Calculated properties

crystal, symmetry, case, observed, theory, remark, result
SnGeO2, Pmma, -, -, r2SCAN meta-GGA, -, high-frequency dielectric constant ε_∞ (r2SCAN) 7.58
CaMn2Si2, I4/mmm, -, -, r2SCAN meta-GGA, -, largest atom-resolved magnetic moment 3.47 μ_B; saturation magnetisation μ_0M_s 0.00 T; absolute spin polarisation at the Fermi level 0.0 %; E(lowest non-FM order) − E(FM) -191 meV per magnetic atom
KCuMnSe2, I-4m2, -, -, HSE06 hybrid DFT, -, "computed smallest direct band-gap energy E_g,dir 2.70 eV"
(H₃O)Cl·H₂O, Pm, -, -, "r2SCAN+rVV10, harmonic", -, "lowest Γ-point optical phonon frequency (r2SCAN, negative if imaginary) 115 cm^-1; largest vibrational wavenumber at the Brillouin-zone centre (r2SCAN, LO shift omitted) 3448 cm^-1; lowest cell-doubling phonon frequency (r2SCAN, negative if imaginary) -14 cm^-1; maximum phonon frequency (r2SCAN) 3523 cm^-1"
YOsSi, P4/nmm, -, -, DFT (PBE), -, mass per unit volume 8.75 g/cm³; energy relative to competing phases 9 meV per atom; cohesive energy E_c 6.39 eV atom⁻¹; Fermi-level density of states 0.69 per eV per atom
NaYSe₂, P2/m, -, -, HSE06 hybrid DFT, -, computed band-gap energy 1.79 eV
LuCrSe₃, R3c, -, -, r2SCAN+rVV10, -, largest atom-resolved magnetic moment 2.95 μ_B; saturation magnetisation μ_0M_s 0.30 T; E(lowest non-FM order) − E(FM) 12 meV per magnetic atom
Cs₂RbYBr₆, P2₁/c, -, -, r2SCAN+rVV10, -, formation energy per atom -2.12 eV atom⁻¹
Ba3BiMnF5, R-3m, -, -, r2SCAN+U, -, volume 23.0 Å^3/atom
TlTi2F7, Cmmm, -, -, HSE06 hybrid DFT, -, "computed smallest direct band-gap energy E_g,dir 3.16 eV"
K₂LiBi, Cmcm, -, -, r2SCAN meta-GGA, -, "computed smallest direct band-gap energy E_g,dir 0.93 eV"
SmAg₅Sb₂, P4/nmm, -, -, PBEsol with Hubbard-I f levels, -, computed energy gap within Hubbard-I (either gapless or with a 4f level as a gap edge) 0.0 eV
TiMo₈Pt, P4mm, -, -, DFT (PBE), -, total magnetic moment per atom 0.00 μ_B/atom
barium diiodide, Fd3̄m, -, "BaI2 (Pnma): density 5.1 g/cm³ (298 K), cohesive energy 237 kcal/mol", r2SCAN meta-GGA, -, mass per unit volume 3.48 g/cm³; cohesive energy E_c 3.53 eV atom⁻¹
KNiH3, P63/mmc, -, -, r2SCAN+rVV10, -, mass per unit volume 2.73 g/cm³; energy relative to competing phases 6 meV per atom; cohesive energy E_c 2.82 eV atom⁻¹; Fermi-level density of states 0.16 per eV per atom
bismuth iron oxide, Pcca, -, -, r2SCAN+U, -, formation energy per atom -1.52 eV atom⁻¹
ScPt₂, Fd3̄m, -, -, r2SCAN meta-GGA, -, bulk modulus 197 GPa
CeYb₄O₅, R3̄m, -, -, r2SCAN+U, the magnetic order is undecided, total magnetic moment per atom 0.12 μ_B/atom
C5H2NCl5, P1, -, -, r2SCAN+rVV10, -, total magnetic moment per atom 0.00 μ_B/atom
TlBiFeO₃Br, P4/nmm, -, -, HSE06 hybrid DFT, -, E_g (HSE06) 2.14 eV
nickel(III) fluoride, P321, -, -, r2SCAN+U, -, volume 11.4 Å^3/atom
Cs₂HgTe, Fm3̄m, -, -, HSE06 hybrid DFT, -, "computed smallest direct band-gap energy E_g,dir 2.65 eV"
VRh₂Al₂, P4mm, -, -, r2SCAN meta-GGA, -, mass per unit volume 7.75 g/cm³; energy relative to competing phases 7 meV per atom; cohesive energy E_c 5.48 eV atom⁻¹; Fermi-level density of states 0.27 per eV per atom
EuCoAl₃Si, Cmcm, -, -, r2SCAN meta-GGA, -, bulk modulus 88 GPa
EuTa₄C₂N₃, P6₃mc, -, -, r2SCAN meta-GGA, -, shear modulus of elasticity 167 GPa; Young modulus 418 GPa
Au₂NbSe₂, Imm2, -, -, r2SCAN meta-GGA, -, total magnetic moment per atom 0.00 μ_B/atom
YOs₂IrB₂, Cmmm, -, -, DFT (PBE), -, bulk modulus 254 GPa
double perovskite LiBa₂ReO₆, -, gap: G0W0, -, the Bethe-Salpeter equation (on r2SCAN's bands), -, Bethe-Salpeter binding energy E_b of the first singlet exciton 1.115 eV; splitting between the lowest singlet and the lowest bright exciton 559 meV; energy difference ΔE between the first non-dark singlet state and the lowest singlet state 559 meV; total oscillator strength of the lowest bright exciton 1.15 per nm³; oscillator strength of the first bright exciton along its strongest polarization direction 1.2 per nm³; exciton singlet–triplet splitting 479.8 meV
K4Ba3Bi3Se10, C2/m, -, -, "the learned potential PET-MAD, at its own relaxed structure and not DFT's", -, relaxed volume (MLIP only) 32.92 Å^3/atom; energy of formation from structural optimisation using only a machine-learning force field -1.359 eV atom⁻¹; MLIP hull distance at the MLIP-optimized geometry 41 meV per atom
La₄Ni₃Zn₅, Pm, -, -, DFT (PBE), -, bulk modulus 63 GPa
lithium metaphosphate, Cc, -, LiPO3 (phase not stated): density 2.461 g/cm³, r2SCAN meta-GGA, -, mass per unit volume 2.08 g/cm³; energy relative to competing phases 19 meV per atom; cohesive energy E_c 5.14 eV atom⁻¹
MnRuOs, Amm2, -, -, DFT (PBE), -, total magnetic moment per atom 0.00 μ_B/atom